Calculated properties

| formula | symmetry | system | theory | remark | IP [eV] |
|---|---|---|---|---|---|
| CaBi2O4 | C2/m | (001) surface, 12.2 Å film | r2SCAN+rVV10 | - | 5.8 |
| InGa<sub>3</sub>Al<sub>2</sub>N<sub>6</sub> | P31m | (10-10) slab, 4.8 Å slab | MVS | - | 6.0 |
| Ba<sub>2</sub>Cu<sub>2</sub>O<sub>3</sub> | - | film, in (100) orientation,, film thickness ~13 Å, plane indexed on the ordered lattice, Pb replacing the outermost Ba atoms | HISS | - | 5.5 |
| Sn<sub>2</sub>Se<sub>3</sub> | Pnma | (010) slab, 8.0 Å slab | r²SCAN | doubtful: the cells may differ in a second way, such as a distortion that only some of them made, so their differences needn't come from the stated change | 5.8 |
| Ni2SeS3 | - | sheet | HSEsol | - | 5.8 |
| MgNiO<sub>3</sub> | R-3 | (0001) slab, 4.5 Å slab | HSE06 | - | 5.6 |
| CaLa<sub>2</sub>ZrO<sub>6</sub> | R-3 | (10-10) slab, 5.2 Å slab | HISS+SOC | - | 6.2 |
| CuBiO<sub>3</sub> | P2<sub>1</sub>/c | (001) slab, 12.6 Å slab | PBEsol+U | - | 5.6 |